{"compound": "Na2PSe3", "space_group": "No. 64", "method": "PBEsol", "formation energy per atom [eV/atom]": -0.69}
{"compound": "RuSnSe", "space_group": "No. 14", "method": "r²SCAN+SOC", "remark": "doubtful: it includes the strain energy of another functional's geometry", "formation energy per atom [eV/atom]": -0.26}
{"compound": "Sc4HfRu", "space_group": "No. 123", "method": "r2SCAN", "formation energy per atom [eV/atom]": -0.23}
{"compound": "NbVMoAl", "space_group": "No. 40", "method": "HSE06", "remark": "doubtful: it includes the strain energy of another functional's geometry", "formation energy per atom [eV/atom]": -0.20}
{"compound": "Ba2CaS3", "space_group": "No. 71", "method": "PBEsol", "formation energy per atom [eV/atom]": -2.11}
{"compound": "DyAl2Si2", "space_group": "No. 164", "method": "MS-B86bl", "remark": "not the ground state; doubtful: it includes the strain energy of another functional's geometry", "formation energy per atom [eV/atom]": -0.37}
{"compound": "Zr2AuGe2", "space_group": "P4/mbm", "method": "PBEsol", "formation energy per atom [eV/atom]": -0.72}
{"compound": "Sn4GeSe5", "space_group": "I4", "method": "HSE06", "remark": "doubtful: it includes the strain energy of another functional's geometry", "formation energy per atom [eV/atom]": -0.34}